Computed values

- gallium arsenide, interstitial W (W_i), charge +3, spin 3/2, about Td symmetry, nucleus: As with 4 Ga at 2.51 to 2.53 Å and 1 W at 2.81 Å, 2.81 Å from the atom with the most spin, mean of 6 alike: r2SCAN on HSE06 geometries ⁷⁵As nuclear quadrupole coupling constant -45.5 MHz, ∫(ρ↑ − ρ↓) dV over the atom's Voronoi cell 0.083 electrons
- gallium nitride, As–Fe defect pair (As_N–Fe_Ga), charge +1, spin 2, about C3v symmetry, nucleus: As with 1 Fe at 2.30 Å and 3 Ga at 2.32 Å, part of the defect, 2.3 Å from the atom with the most spin: DD-PBE0 on HSE06 geometries (remark: may be spin-contaminated) ⁷⁵As nuclear quadrupole coupling constant 251 MHz, ∫(ρ↑ − ρ↓) dV over the atom's Voronoi cell -0.178 electrons
- cubic diamond (carbon), As–N defect pair (As_C–N_C), charge +1, spin 1/2, about Cs symmetry, nucleus: As with 1 N at 1.71 Å and 3 C at 1.77 to 1.78 Å, part of the defect, 2.71 Å from the atom with the most spin: DFT-HSE06 ⁷⁵As nuclear quadrupole coupling constant 110 MHz, η 0.02, ∫(ρ↑ − ρ↓) dV over the atom's Voronoi cell 0.004 electrons, spin-up minus spin-down p occupation in the atom's PAW sphere -0.002 electrons, d-orbital spin population in the atom's PAW sphere 0.002 electrons